Calculated properties

HfZrO$_4$ (HZO) (Pc), pair made of W incorporated on the Hf sublattice and Al incorporated on the Hf sublattice, ordered alloy, ground-state structure in each charge state / HSE06 (remark: the supercell may bias an open shell's anisotropy; it may have changed its form; not checked against measurements) / (+1/0) charge transition level above the VBM at +2% biaxial strain in the (001) plane 3.451 eV